Computed values

Q: What does HSE06 give for Sr₂OsZnO₆ (C2/m, monoclinic)?
A: The largest on-site spin moment is 1.395 μB.

Q: What does SevenNet-l3i5 (machine-learned potential) give for Sc₂PdGa₂ (P4/mbm, tetragonal) (remark: without LO-TO splitting)?
A: The highest phonon wavenumber at q = 0 (without LO–TO splitting) is 266 cm⁻¹.